Computed values

At the HSE06 hybrid DFT level, NaLi2TeF [P4/mmm] shows a ΔE_mix vs. Pm-3m Na3TeF and Pm-3m Li3TeF of 48.87 meV/atom.

At the PET-MAD-S 1.6 (machine-learned potential) level, Na2LiTeF [P4/mmm] (remark: doubtful: the cell and its end members may not have kept one structure) shows a ΔE_mix vs. Pm-3m Na3TeF and Pm-3m Li3TeF of 32.25 meV/atom.